r2SCAN meta-GGA gives an O atom (of a hydroxyl; neighbours Ga at 1.94 Å (which has 4 O), Zn at 2.00 Å (4 O), In at 2.34 Å (5 O); H at 1.005 Å; 1.0 Å from the defect) at an O vacancy holding two H (charge +2; as one H on metal and a hydroxyl; the missing O was bonded to 2 In and 1 Zn; nearest metals In at 2.1 Å, In at 2.1 Å, Zn at 2.6 Å, Zn at 3.6 Å and Zn at 3.6 Å) in low-density a-InGaZnO4 (ρ = 5.53 g/cm³) (remark: not checked against measurements; a learned potential made the glass; without the cell's charged background, about 0.2 eV higher per unit of positive charge; with the core hole its sign may differ) an O 1s BE shift (initial state only) vs. mean O BE of the defect-free film of 1.85 eV and an initial-state oxygen 1s core-electron binding energy minus that of the same atom without the defect of 1.94 eV.
PBEsol ΔSCF on r2SCAN geometries gives interstitial Ag in α-quartz SiO2 in P3221 (charge +1, atom: Si with 4 O at 1.59 to 1.65 Å, 2.9 Å from the defect) (remark: such values missed their lab check; the frozen core may make Si's shifts 10 to 20% too large) a Si 2p XPS chemical shift relative to the defect-free host of 1.17 eV.